Simulation summary

YPSe (No. 62) by r2SCAN => elastic constant (C11) 163 GPa, elastic constant (C12) 13.3 GPa, elastic constant (C13) 48.3 GPa, elastic constant (C22) 183 GPa, elastic constant (C23) 39.2 GPa, elastic constant (C33) 129 GPa
SrMgO₂ (No. 62) by r2SCAN => elastic constant (C11) 167 GPa, elastic constant (C12) 47.6 GPa, elastic constant (C13) -13.5 GPa, elastic constant (C22) 215 GPa, elastic constant (C23) 52.3 GPa, elastic constant (C33) 109 GPa
TiMo₂AlC₂ MAX phase by r2SCAN => elastic constant (C11) 410 GPa, elastic constant (C12) 158 GPa, elastic constant (C13) 143 GPa, elastic constant (C33) 390 GPa, elastic constant (C44) 160 GPa
SrB2Se4 (P21/c) by r2SCAN => elastic constant (C11) 73.2 GPa, elastic constant (C12) 27.0 GPa, elastic constant (C13) 25.1 GPa, elastic constant (C22) 88.9 GPa, elastic constant (C23) 25.0 GPa, elastic constant (C33) 71.8 GPa
ScCo3Ru3P4 (P-6m2) by r2SCAN => elastic constant (C11) 385 GPa, elastic constant (C12) 144 GPa, elastic constant (C13) 158 GPa, elastic constant (C33) 382 GPa, elastic constant (C44) 113 GPa
AuTiF6 (C2/m) by r²SCAN+U+rVV10 (remark: elastically unstable) => elastic constant (C46) -27.6 GPa
Si2As2O7 (P-1) by r²SCAN+rVV10 => elastic constant (C24) -1.6 GPa, elastic constant (C25) 4.4 GPa, elastic constant (C26) -16.7 GPa, elastic constant (C34) -8.3 GPa, elastic constant (C35) -3.5 GPa, elastic constant (C36) -1.1 GPa
Ba₃Ti₂VO₉ (No. 12) by r²SCAN+U => elastic constant (C44) 105 GPa, elastic constant (C55) 102 GPa, elastic constant (C66) 115 GPa, elastic constant (C15) -21.1 GPa, elastic constant (C25) 12.7 GPa, elastic constant (C35) -6.0 GPa
chalcopyrite AgAlS₂ (No. 122) by r2SCAN => elastic constant (C11) 91.8 GPa, elastic constant (C12) 60.9 GPa, elastic constant (C13) 61.2 GPa, elastic constant (C33) 82.8 GPa, elastic constant (C44) 24.5 GPa, elastic constant (C66) 32.1 GPa
VW₂MnB₄ (No. 25) by r2SCAN => elastic constant (C11) 585 GPa, elastic constant (C12) 167 GPa, elastic constant (C13) 166 GPa, elastic constant (C22) 517 GPa, elastic constant (C23) 179 GPa, elastic constant (C33) 584 GPa
Mg4GeSi (P4/mmm) by r2SCAN => elastic constant (C11) 124 GPa, elastic constant (C12) 25.0 GPa, elastic constant (C13) 22.4 GPa, elastic constant (C33) 126 GPa, elastic constant (C44) 49.4 GPa, elastic constant (C66) 51.9 GPa
NiCu4Al5 (C2/m) by r2SCAN => elastic constant (C46) 14.8 GPa
Ba3(VO)2(PO4)4 (P-1) by r2SCAN => elastic constant (C45) 4.3 GPa, elastic constant (C46) -0.5 GPa, elastic constant (C56) 1.4 GPa
NaAl(CO3)(OH)2 (Imma) by r2SCAN => elastic constant (C11) 197 GPa, elastic constant (C12) 19.6 GPa, elastic constant (C13) 26.8 GPa, elastic constant (C22) 73.4 GPa, elastic constant (C23) 53.7 GPa, elastic constant (C33) 105 GPa
ZnV2O6 (P-1) by r2SCAN => elastic constant (C45) -11.3 GPa, elastic constant (C46) 4.2 GPa, elastic constant (C56) -3.4 GPa
ErAu (Cmcm) by r2SCAN => elastic constant (C44) 33.2 GPa, elastic constant (C55) 51.3 GPa, elastic constant (C66) 1.1 GPa